Computed values

## rhombohedral Lu$_{3}$YB$_{4}$ in R$\bar{3}$m
r2SCAN results
remark: the magnetic order is undecided
largest atomic magnetic moment: 0.14 μ_B
saturation magnetisation μ_0M_s: 0.02 T
magnitude of the spin polarization at the Fermi level: 5 %
E(lowest non-FM order) − E(FM): -3 meV per magnetic atom

## Y2Tl3O2 in P4/mmm
r2SCAN+rVV10 results
largest atomic magnetic moment: 0.43 μ_B
saturation magnetisation μ_0M_s: 0.00 T
magnitude of the spin polarization at the Fermi level: 0.0 %
E(lowest non-FM order) − E(FM): -34 meV per magnetic atom

## tetragonal MoReO$_{4}$F$_{2}$ in P4/mmm
r2SCAN+rVV10 results
remark: the magnetic order is undecided
largest atomic magnetic moment: 0.42 μ_B
saturation magnetisation μ_0M_s: 0.07 T
magnitude of the spin polarization at the Fermi level: 4 %
E(lowest non-FM order) − E(FM): 1 meV per magnetic atom

## ThFe2Si2 in I4/mmm
r2SCAN results
largest atomic magnetic moment: 2.31 μ_B
saturation magnetisation μ_0M_s: 0.00 T
magnitude of the spin polarization at the Fermi level: 0.0 %
E(lowest non-FM order) − E(FM): -43 meV per magnetic atom

## VIrSn4 in I4/mcm
PBEsol results
largest atomic magnetic moment: 2.34 μ_B
saturation magnetisation μ_0M_s: 0.27 T
magnitude of the spin polarization at the Fermi level: 20 %
E(lowest non-FM order) − E(FM): 22 meV per magnetic atom

## cubic Cs$_{2}$AgMoCl$_{6}$ in Fm$\bar{3}$m
HSE06 results
largest atomic magnetic moment: 2.10 μ_B
saturation magnetisation μ_0M_s: 0.00 T
E(lowest non-FM order) − E(FM): -2 meV per magnetic atom

## hexagonal Zr$_{3}$Ti$_{3}$RuBi$_{2}$ in P$\bar{6}$2m
r2SCAN results
largest atomic magnetic moment: 0.78 μ_B
saturation magnetisation μ_0M_s: 0.00 T
magnitude of the spin polarization at the Fermi level: 0.0 %
E(lowest non-FM order) − E(FM): -9 meV per magnetic atom

## EuPaS4 in I41/amd
r2SCAN results
largest atomic magnetic moment: 6.38 μ_B
saturation magnetisation μ_0M_s: 0.00 T
E(lowest non-FM order) − E(FM): -32 meV per magnetic atom